Q: What does DD-r2SCANH give for Be1 S1 in F-43m, #216 (in the BeSe lattice)?
A: The computed lowest direct bandgap is 6.367 eV.